Simulation summary

Calculations on H_i in amorphous InGaZnO4 generated with a cooling rate of 3 K/ps (168-atom sample no. 4, Fermi level at the conduction band minimum, against ½H2) with HSE06 (relaxed in HSE06) (remark: a learned potential made the glass; the activation energy is too high, to judge by measurements) yield a lowest formation energy plus long-range migration barrier (charge +1) of 0.36 eV.
With rev-vdW-DF2, we obtain for MoCl on Si/Mo(321) at an Si precoverage of 16.2 atoms/nm² (1.11 nm² cell) (remark: this method missed its lab check on clean surfaces) a formation energy (against Mo(s), HCl(g) and H2(g)) of -1.24 eV.